{"formula": "Fe2 P1 Si1(111) surface", "sg": "P2_1", "xc": "learned potential, on a structure that it relaxed and DFT didn't", "carbon adatom adsorption energy Ead predicted by an ML potential on its own relaxed structure [eV]": 2.04, "oxygen adatom adsorption energy Ead predicted by an ML potential on its own relaxed structure [eV]": -0.51, "E_ads(C) − E_ads(O) (MLIP relaxation and energies) [eV]": 2.55}
{"formula": "Al3 Ni1 Pd2(010) surface", "sg": "Cmmm", "xc": "learned potential, on a structure that it relaxed and DFT didn't", "carbon adatom adsorption energy Ead predicted by an ML potential on its own relaxed structure [eV]": 3.65, "CH3 adsorption energy from relaxation with a machine-learned potential [eV]": 0.91, "adsorption energy difference E_ads(C) − E_ads(CH3) from MLIP relaxations [eV]": 2.74}